Computed values

| Compound | Space group | Method | V/N [Å³ per atom] |
|---|---|---|---|
| Ag$_2$La$_2$SnZn | Pc, No. 7 | PET-OMat-S (machine-learned potential) | 25.4 |
| In5GaN6 | P3m1 | PET-OMAD-S (machine-learned potential) | 14.8 |